First-principles data

Formula  Space group  Theory  ΔHf [eV per atom]
As2 Ga1 In3 N2  P3m1, no. 156  PET-MAD-S 1.6 (machine-learned potential)  -0.09